Compound & Symmetry & Case & Functional & Computed band gap [eV] \\
\hline
Ta-Ir-Cu compound TaIr$_2$Cu & I4/mmm, tetragonal & (100) surface, 4.0 Å slab & hybrid DFT (HSE06) & 0.00 \\
Rh-Pd compound RhPd & - & (11-20)-oriented film, t ≈ 10 Å, outermost Pd atoms replaced with Li & hybrid DFT (HSE06) & 0.00 \\